Q: What does rev-vdW-DF2//r2SCAN+rVV10 give for trimethylgallium adsorbed on a full inhibitor layer of (dimethylamino)trimethylsilane (bound by SiMe3(NMe2) + H* → SiC3H9* + C2H7N; 2.8 per nm²), less one molecule per cell, on a-SiO$_{2}$ with an OH site density of 4.1 sites/nm² (slab cell with a surface area of 1.45 nm²) (remark: not checked against measurements; one patch of a glass that a learned potential made; the slab has a lower form)?
A: The ΔE$_{ads}$ for the molecularly adsorbed state (negative = stable) is -0.48 eV.

Q: What does rev-vdW-DF2//r2SCAN+rVV10 give for bis(ethylcyclopentadienyl)ruthenium adsorbed on a full inhibitor layer of octylphosphonic acid (bound by OctPO3H2 → PC8H18O3* + ½ H2; 5.0 per nm²) on bare TiN(100) (1.78 nm² cell) (remark: not checked against measurements; its electronic state is in doubt)?
A: The ΔE$_{ads}$ for the molecularly adsorbed state (negative = stable) is -0.44 eV.

Task: estimate the r2SCAN+rVV10 result for tetrakis(dimethylamido)molybdenum adsorbed on a full inhibitor layer of butanethiol (bound by BuSH → C4H9S* + ½ H2; 6.1 per nm²) on W (110), bare (slab cell with a surface area of 1.48 nm²) (remark: not checked against measurements).
Answer: ΔE$_{ads}$ for the molecularly adsorbed state (negative = stable) -0.46 eV

Q: What does optB88-vdW//r2SCAN+rVV10 give for bis(ethylcyclopentadienyl)ruthenium adsorbed on a full inhibitor layer of bis(dimethylamino)dimethylsilane (bound by SiMe2(NMe2)2 + H* → SiC4H12N* + C2H7N; 1.7 per nm²), less one molecule per cell, on a-HfO$_{2}$ with an OH site density of 6.7 sites/nm² (slab cell with a surface area of 1.19 nm²) (remark: not checked against measurements; one patch of a glass that a learned potential made)?
A: The ΔE$_{ads}$ for the molecularly adsorbed state (negative = stable) is -1.58 eV.

Q: What does r2SCAN+rVV10 give for bis(acetylacetonato)dicarbonylruthenium adsorbed on a full inhibitor layer of acetic acid (bound by AcOH → C2H3O2* + ½ H2; 7.6 per nm²), less one molecule per cell, on Ru (0001), bare (slab cell with a surface area of 1.57 nm²) (remark: not checked against measurements)?
A: The ΔE$_{ads}$ for the molecularly adsorbed state (negative = stable) is -0.95 eV.